Formula, Case, Method, Remark, Result
"methylated a-SiO2 slab modeling SiOCH, bearing 2.8 Si-CH3 groups and 1.4 OH groups per nm²", "reaction C2H3O2* + HCl → AcOH + Cl* at a full inhibitor layer of acetic acid (bound by AcOH + OH* → C2H3O2* + H2O; 0.7 per nm²), surface cell area 1.45 nm², p = 10 Pa", transition-state theory on r²SCAN+rVV10, this method missed its lab check on layers' densities and losses; a higher saddle may lie on the way; one patch of a glass that a learned potential made; the saddle covers only part of the step; the slab may have a lower form, "Arrhenius activation energy for reaction from the adsorbed state (250 °C) 0.75 eV; log10(ν / s⁻¹) of the reaction out of the adsorbed state at 250 °C 10.6; common logarithm of the forward reaction rate coefficient (per second, from the adsorbed state) at 250 °C 3.3; log10 of the backward rate constant (s⁻¹) at 250 °C 5.3; log10 of the reactive sticking coefficient at 250 °C -8.5"
"TiN(111), with a full layer of O in the places of the next N, and H on one O in three, carrying the product of O-H* + MoF6 → O-MoF5* + HF", "reaction MoF5* + H2 → MoHF4* + HF, 0.93 nm² cell, gas at 10 Pa", transition-state theory on optB88-vdW//r²SCAN+rVV10, not checked against measurements, "Arrhenius activation energy for reaction from the adsorbed state (250 °C) 1.59 eV; common logarithm of the forward reaction rate coefficient (per second, from the adsorbed state) at 250 °C -5.7; log10 of the backward rate constant (s⁻¹) at 250 °C 7.2; log10 of the reactive sticking coefficient at 250 °C -17.8"
amorphous HfO2 with 6.7 OH/nm², "reaction O-H* + Hf(NMe2)4 → O-Hf(NMe2)3* + HNMe2 (Hf(NMe2)4 = tetrakis(dimethylamido)hafnium) at a full inhibitor layer of bis(dimethylamino)dimethylsilane (bound by SiMe2(NMe2)2 + H* → SiC4H12N* + C2H7N; 1.7 per nm²), surface cell area 1.19 nm², p = 10 Pa", transition-state theory on optB88-vdW//r²SCAN+rVV10, "not checked against measurements; from a constrained structure, not a true saddle; includes a rearrangement of the surface; one patch of a glass that a learned potential made; the top may be a constrained point on the way into the layer; with estimated vibrations", "Arrhenius activation energy for reaction from the adsorbed state (250 °C) 1.09 eV; common logarithm of the forward reaction rate coefficient (per second, from the adsorbed state) at 250 °C -2.2; log10 of the backward rate constant (s⁻¹) at 250 °C 3.0; log10 of the reactive sticking coefficient at 250 °C -11.2"
bare Ru(0001) surface, "reaction CoCp2 → C10H9Co* + H* (by C-H scission; CoCp2 = bis(cyclopentadienyl)cobalt) at a full inhibitor layer of acetic acid (bound by AcOH → C2H3O2* + ½ H2; 7.6 per nm²), less one molecule per cell,, surface cell area 1.57 nm², p = 10 Pa", transition-state theory on r²SCAN+rVV10, not checked against measurements; with estimated vibrations, "Arrhenius activation energy for reaction from the adsorbed state (250 °C) 1.80 eV; log10(ν / s⁻¹) of the reaction out of the adsorbed state at 250 °C 11.7; common logarithm of the forward reaction rate coefficient (per second, from the adsorbed state) at 250 °C -5.7; log10 of the backward rate constant (s⁻¹) at 250 °C 12.9; log10 of the reactive sticking coefficient at 250 °C -19.1"
bare Cu(111) surface, "reaction Ru(tmm)(CO)3 → Ru(tmm)(CO)2* + CO* (Ru(tmm)(CO)3 = tricarbonyl(trimethylenemethane)ruthenium) at a full inhibitor layer of butyltrihydroxysilane (bound by Si(nBu)(OH)3 → SiC4H11O3* + ½ H2; 5.4 per nm²), surface cell area 1.48 nm², p = 10 Pa", transition-state theory on optB88-vdW//r²SCAN+rVV10, "not checked against measurements; a surface atom is drawn up, over an unknown barrier; from a constrained structure, not a true saddle; its electronic state is in doubt; the reference layer relaxed to a lower form; with estimated vibrations", "Arrhenius activation energy for reaction from the adsorbed state (250 °C) 3.48 eV; common logarithm of the forward reaction rate coefficient (per second, from the adsorbed state) at 250 °C -20.9; log10 of the reactive sticking coefficient at 250 °C -35.5"
bare W(110), "reaction [C6H5N]H* + Hf(OiPr)4 → [C6H5N]Hf(OiPr)3* + iPrOH (Hf(OiPr)4 = tetraisopropoxohafnium) at a full inhibitor layer of aniline (bound by aniline → C6H6N* + ½ H2; 2.7 per nm²), 1.48 nm² cell, gas at 10 Pa", transition-state theory on r²SCAN+rVV10, not checked against measurements; an unconfirmed saddle; with estimated vibrations, "Arrhenius activation energy for reaction from the adsorbed state (250 °C) 0.80 eV; log10(ν / s⁻¹) of the reaction out of the adsorbed state at 250 °C 10.3; common logarithm of the forward reaction rate coefficient (per second, from the adsorbed state) at 250 °C 2.6; log10 of the backward rate constant (s⁻¹) at 250 °C 6.2; log10 of the reactive sticking coefficient at 250 °C -5.2"